First-principles data

NiP (nickel phosphide) (Cmc21) by r²SCAN -> ħω_p (intraband, unscreened) 2.74 eV, smallest principal Drude plasma energy ħω_p 2.08 eV, lowest plasmon energy 21.53 eV, solar absorptivity of the opaque material 43 %, luminous transmittance of a 10 nm thick film 22 %, hyperbolic bandwidth 0.00 eV